According to HSE06, a Ga DB (As_2O back-bonded) near Al₂O₃/In₀.₅Ga₀.₅As(001) with cation termination (0.5 Å into the In0.5Ga0.5As from interface 1, the upper cation-terminated (001) face of In0.5Ga0.5As against Al2O3, total charge 0, reaction: Ga• + HF → Ga-F + H) (remark: one path at one site in one model; the released atom ends up bonded, not free; an end point may not be fully relaxed; more than one step, with one saddle converged; not checked against measurements) has a ΔE_TS vs. DB⁰ + HF(g) of 0.48 eV.

According to LC-ωPBE, an unsaturated bond on a Si atom bonded to three N atoms, close to the interface of Si₃N₄ on the polar faces of GaN (1.0 Å into the amorphous Si3N4 from interface 2, the N face, (000-1), of GaN against Si3N4, total charge 0, reaction: Si• + HF → Si-F + H) (remark: one path at one site in one model; the released atom ends up bonded, not free; the top is that of the reactants' approach, before the bond breaks; not checked against measurements) has a ΔE_TS vs. DB⁰ + HF(g) of 0.11 eV.